{"formula": "cubic HfTa3", "sg": "Fm-3m", "xc": "SevenNet-l3i5 (machine-learned potential)", "volume [Å³/atom]": 19.2}
{"formula": "RuRhCo2Al4", "sg": "I4/mmm", "case": "+1.5% biaxial strain in the (001) plane", "xc": "r2SCAN", "lattice constant a [Å]": 4.184, "lattice constant c [Å]": 11.47, "density [g/cm³]": 7.111, "mean distance to the nearest neighbour [Å]": 2.523, "shortest distance from Ru to its first shell of neighbours [Å]": 2.559, "longest distance from Ru to its first shell of neighbours [Å]": 2.559}
{"formula": "LuScCu2O2Se2", "sg": "P4mm", "xc": "HSE06", "remark": "doubtful", "mean electron effective mass [m_e]": 0.26}
{"formula": "cubic AsF3", "sg": "Fm-3m", "xc": "WC", "calculated smallest direct gap [eV]": 2.723}